Computed values

compound; theory; remark; thermochemical onset at 0 K [eV]
the gas-phase dissociative electron attachment e⁻ + AlHEt2 → AlEt2⁻ + H; CCSD(T)//ωB97X-D3(BJ); not checked against measurements; 2.53